Computed values

- ordered Mg0.5Zn0.5LaIn (Immm): HSE electronic density of states near the Fermi level (within about 0.2 eV) 0.771 states/eV per atom, arithmetic mean of the Voigt and Reuss shear moduli 30.17 GPa, VRH Young's modulus 74.85 GPa, ν_VRH 0.240, vL (polycrystal) 3.860 km s⁻¹, aggregate shear-wave velocity VS 2.257 km s⁻¹
- Zr3Se2Te4 (P-3m1), biaxially strained by -2.25% in the (0001) plane: LDA electronic density of states near the Fermi level (within about 0.2 eV) 0.307 states/eV per atom, ⟨σ∥⟩ (tension positive) -2.587 GPa
- CuPAsN (I2_12_12_1): BEEF-vdW electronic density of states near the Fermi level (within about 0.2 eV) 0.049 states/eV per atom
- V2CrSi6 (C222), biaxially strained by +1% in the (100) plane: r²SCAN electronic density of states near the Fermi level (within about 0.2 eV) 0.560 states/eV per atom, energy relative to the unstrained structure 3.643 meV/atom, ⟨σ∥⟩ (tension positive) 4.741 GPa